First-principles data

Q: What does RPBE ΔSCF on r2SCAN+rVV10 geometries give for a surface Ta atom (bonded to 10 Ta, and to O and C of the adsorbate; 0.1 Å above the adsorbate-free surface's top heavy atom; one of 4 alike) beside intact adsorbed Mo(CO)6 on bare Ta(110) (coverage 0.81 per nm²) (remark: its lab check passed, but had no case like this)?
A: The Ta 4f7/2 binding energy (referenced to the Fermi level, calibrated to one measured line) is 22.28 eV and the Ta 4f7/2 CLS relative to the substrate component is 0.71 eV.

Q: What does PBEsol ΔSCF on r2SCAN+rVV10 geometries give for a surface Ta atom (bonded to 5 N, and to I of the adsorbate; 0.6 Å below the adsorbate-free surface's top heavy atom; one of 4 alike) beside reacted SiI4 (split into I2Si (on Ta) and 2 × I (on Ta)) on clean, distorted cubic TaN(100) surface (coverage 0.65 per nm²) (remark: its lab check passed, but had no case like this; the thin slab distorts; the surface is metastable, as it has a lower form; the slab is probably too thin, so it may be 0.4 eV off; its calibration, in a metal, may not carry over; other products may be lower)?
A: The Ta 4f7/2 binding energy (referenced to the Fermi level, calibrated to one measured line) is 23.78 eV.